Calculated properties

Within harmonic transition-state theory on RPBE//rev-vdW-DF2, surface decomposition of CHOH* to COH* + H* on the Si termination of NbSi₂(101̄2) (remark: the surface itself rearranges) is found to have a log10 of the forward rate constant in s⁻¹ at 200 °C of 8.3, a log10 of the forward rate constant in s⁻¹ at 300 °C of 9.3 and a log10 of the forward rate constant in s⁻¹ at 400 °C of 10.0.
the reaction between AlH(CH₃)₂ and Ni(tmeda)Cl₂ giving AlH(CH₃)₂Cl and Ni(tmeda)Cl on the Al/Ni-terminated (110) facet of NiAl (all species adsorbed) (tmeda: tetramethylethylenediamine) was studied in harmonic transition-state theory on r2SCAN+rVV10//rev-vdW-DF2 (remark: the same calculation in rev-vdW-DF2 missed its lab check on barriers; only an estimate, as no saddle converged; further bonds break past the saddle), where its base-10 logarithm of the per-site forward rate constant in s⁻¹ at 200 °C and unit coverages equals 7.8, its base-10 logarithm of the per-site forward rate constant in s⁻¹ at 300 °C and unit coverages equals 8.4, its base-10 logarithm of the per-site forward rate constant in s⁻¹ at 400 °C and unit coverages equals 8.9 and its lg(k_rev/s⁻¹) at 300 °C, site-normalised, unit coverages equals 9.1.
the surface reaction between RuCl₄* and AlH₃* giving AlH₃Cl* and RuCl₃* on ruthenium (0001) was studied in harmonic transition-state theory on RPBE//rev-vdW-DF2 (remark: the saddle is only one stage's, and another may be higher; DFT didn't follow the whole path), where its base-10 logarithm of the per-site forward rate constant in s⁻¹ at 200 °C and unit coverages equals 6.9, its base-10 logarithm of the per-site forward rate constant in s⁻¹ at 300 °C and unit coverages equals 7.9, its base-10 logarithm of the per-site forward rate constant in s⁻¹ at 400 °C and unit coverages equals 8.6 and its lg(k_rev/s⁻¹) at 300 °C, site-normalised, unit coverages equals -0.4.
Within harmonic transition-state theory on r2SCAN+rVV10//rev-vdW-DF2, the reaction CCN* → C2* + N* on Si-terminated NiSi2(111) (remark: the same calculation in rev-vdW-DF2 missed its lab check on barriers; the surface itself rearranges; a much lower path may exist) is found to have a log10 of the forward rate constant in s⁻¹ at 200 °C of -11.4, a log10 of the forward rate constant in s⁻¹ at 300 °C of -7.1, a log10 of the forward rate constant in s⁻¹ at 400 °C of -4.2 and a lg(k_rev/s⁻¹) at 300 °C, site-normalised, unit coverages of 6.0.
the reaction Ta(NH2)* → Ta* + NH2* on N-terminated ε-TaN(10-11) was studied in harmonic transition-state theory on optB88-vdW//rev-vdW-DF2 (remark: the same calculation in rev-vdW-DF2 missed its lab check on barriers), where its log10 of the forward rate constant in s⁻¹ at 200 °C equals 2.8, its log10 of the forward rate constant in s⁻¹ at 300 °C equals 4.5, its log10 of the forward rate constant in s⁻¹ at 400 °C equals 5.8 and its lg(k_rev/s⁻¹) at 300 °C, site-normalised, unit coverages equals 6.0.
the reaction CH3CH2CH3* → CH3CH2CH2* + H* on Al-terminated Al3Ti(110) was studied in harmonic transition-state theory on r2SCAN+rVV10//rev-vdW-DF2 (remark: the same calculation in rev-vdW-DF2 missed its lab check on barriers), where its log10 of the forward rate constant in s⁻¹ at 200 °C equals -4.5, its log10 of the forward rate constant in s⁻¹ at 300 °C equals -1.6, its log10 of the forward rate constant in s⁻¹ at 400 °C equals 0.3, its lg(k_rev/s⁻¹) at 300 °C, site-normalised, unit coverages equals 3.7 and its log10 of the reaction probability per incident gas molecule at 300 °C equals -14.4.
surface decomposition of Al(CH₃)Br* to Al(CH₃)* + Br* on the Al termination of Al₃Ta(110) was studied in harmonic transition-state theory on optB88-vdW//rev-vdW-DF2 (remark: the same calculation in rev-vdW-DF2 missed its lab check on barriers; the saddle has no imaginary mode on a rigid slab), where its log10 of the forward rate constant in s⁻¹ at 200 °C equals 8.6, its log10 of the forward rate constant in s⁻¹ at 300 °C equals 9.4, its log10 of the forward rate constant in s⁻¹ at 400 °C equals 9.9 and its lg(k_rev/s⁻¹) at 300 °C, site-normalised, unit coverages equals 12.3.
Within harmonic transition-state theory on optB88-vdW//rev-vdW-DF2, SiF₃N(CH₃)₂* → SiF₂N(CH₃)₂* + F* on the Si-terminated tetragonal WSi₂(112) surface (remark: the same calculation in rev-vdW-DF2 missed its lab check on barriers; the saddle has no imaginary mode on a rigid slab) is found to have a log10 of the forward rate constant in s⁻¹ at 200 °C of 6.2, a log10 of the forward rate constant in s⁻¹ at 300 °C of 7.2, a log10 of the forward rate constant in s⁻¹ at 400 °C of 7.9, a lg(k_rev/s⁻¹) at 300 °C, site-normalised, unit coverages of -2.0 and a log10 of the reaction probability per incident gas molecule at 300 °C of -3.6.